First-principles data

Task: estimate the vdW-DF2 result for Sr4Cu3Ga (Pmm2, No. 25).
Answer: average DOS within approximately ±0.4 eV of the Fermi level 0.657 states/eV per atom